Simulation summary

Task: estimate the DFT (PBEsol) result for Ba3Ti2SnO9 (space group #123) (12 GPa).
Answer: mean electron mass 0.60 electron masses

Task: estimate the PBE+D3(BJ) result for Al4AsSb3 (space group #121) (remark: doubtful: it includes the strain energy of another functional's geometry).
Answer: energy of formation -0.2 eV per atom

Q: What does PET-OMat-S (machine-learned potential) give for MgCd2ZnS4 (space group #156)?
A: The lowest optical phonon at the zone centre (negative if imaginary) is 37.65 cm⁻¹.

Q: What does GFN1-xTB (tight binding) give for In3P2As (space group #156)?
A: The shear modulus (Hill average) is 20.98 GPa, the Young's modulus (Hill average) is 56.60 GPa, the elastic constant C11 is 94.74 GPa, the elastic constant C12 is 48.38 GPa, the elastic constant C13 is 43.25 GPa and the elastic constant C33 is 101.5 GPa.

Q: What does DFT-LDA give for beta-FeB (space group #62) (↑↓↑↓ spin stacking of (010) planes) (remark: doubtful: it includes the strain energy of another functional's geometry)?
A: The energy relative to the ferromagnetic start is 63.05 meV per Fe atom.

Q: What does B3LYP give for HgZnS2 (space group #156) (fixed CdZnS2 cell)?
A: The calculated band gap is 1.8 eV.

Q: What does DFT (PBEsol) give for HfGe3O8 (space group #3)?
A: The energy of formation is -2.2 eV per atom.

Q: What does r2SCAN meta-GGA give for Mg3Ti2O7 (space group #36) (remark: doubtful: it includes the strain energy of another functional's geometry)?
A: The energy of formation is -3.2 eV per atom.

Q: What does PBE+U give for Na6CoO4 (space group #137)?
A: The energy of formation is -1.4 eV per atom.

Q: What does GFN1-xTB (tight binding) give for In2PAs (space group #46)?
A: The volume is 27 Å³ per atom.

Q: What does r2SCAN meta-GGA give for CuSn4 (space group #68) (+2% (001) biaxial strain) (remark: doubtful)?
A: The density of states within about 0.2 eV of the Fermi level is 0.410 states/eV per atom.

Q: What does r2SCAN meta-GGA give for LaSi2 (space group #213)?
A: The volume is 22 Å³ per atom.